First-principles data

## interstitial H at the Σ9 (221)[1-10] symmetric tilt grain boundary in diamond-cubic Si, charge state 0, one solute atom per 1.33 nm²
DD-PBE0 results
remark: not checked against measurements
E_seg at the most stable segregation site, relative to an interstitial site in bulk Si (negative if bound): -0.21 eV